First-principles data

Within rev-vdW-DF2, Ge2SbAsTe5 [P3m1, No. 156] ((0001) plane strained biaxially by +0.75%) is found to have a strain perpendicular to the (0001) plane of -0.794 %.